Simulation summary

crystal, space group, theory, result
PtCu4Au2, I4/mmm, r2SCAN meta-GGA, Pt 5d electron count per atom (filled states) 9.2; mean energy of the filled platinum 5d states measured from the Fermi level -3.31 eV; Cu 3d electron count per atom (filled states) 9.8; mean energy of the filled copper 3d states measured from the Fermi level -2.34 eV; Au 5d electron count per atom (filled states) 9.7; mean energy of the filled gold 5d states measured from the Fermi level -4.80 eV
Sr2CoN, P4/mmm, r²SCAN+rVV10, Co 3d electron count per atom (filled states) 7.7; mean energy of the filled cobalt 3d states measured from the Fermi level -2.37 eV; N 2p electron count per atom (filled states) 4.5; mean energy of the filled nitrogen 2p states measured from the Fermi level -4.45 eV
Ca5Ga2N4, No. 64, r2SCAN meta-GGA, Ga 4s electron count per atom (filled states) 1.1; mean energy of the filled gallium 4s states measured from the Fermi level -6.77 eV; Ga 4p electron count per atom (filled states) 1.7; mean energy of the filled gallium 4p states measured from the Fermi level -2.90 eV; N 2p electron count per atom (filled states) 4.7; mean energy of the filled nitrogen 2p states measured from the Fermi level -2.45 eV
HfRhIrAl, F-43m, r2SCAN meta-GGA, Hf 5d electron count per atom (filled states) 2.9; mean energy of the filled hafnium 5d states measured from the Fermi level -3.96 eV; Rh 4d electron count per atom (filled states) 8.4; mean energy of the filled rhodium 4d states measured from the Fermi level -3.41 eV; Ir 5d electron count per atom (filled states) 8.0; mean energy of the filled iridium 5d states measured from the Fermi level -3.73 eV
FeInTeO6, No. 102, r²SCAN+U, Te 5s electron count per atom (filled states) 0.7; occupied Te 5s band center relative to the valence band maximum -9.80 eV; Te 5p electron count per atom (filled states) 1.2; occupied Te 5p band center relative to the valence band maximum -5.59 eV; O 2p electron count per atom (filled states) 5.0; occupied O 2p band center relative to the valence band maximum -2.66 eV
Zr2TiPtN, P4/mmm, r2SCAN meta-GGA, N 2p electron count per atom (filled states) 4.1; mean energy of the filled nitrogen 2p states measured from the Fermi level -5.20 eV
Cs2Ce2MgSe6, No. 12, r²SCAN+rVV10, Cs 5p electron count per atom (filled states) 6.0; occupied Cs 5p band center relative to the valence band maximum -7.78 eV; Ce 5d electron count per atom (filled states) 2.1; Ce 4f electron count per atom (filled states) 1.0; occupied Ce 4f band center relative to the valence band maximum -0.36 eV; Se 4p electron count per atom (filled states) 4.7
Li3USn2Te6, No. 12, r²SCAN+rVV10, Te 5s electron count per atom (filled states) 1.7; occupied Te 5s band center relative to the valence band maximum -10.97 eV; Te 5p electron count per atom (filled states) 4.5; occupied Te 5p band center relative to the valence band maximum -2.42 eV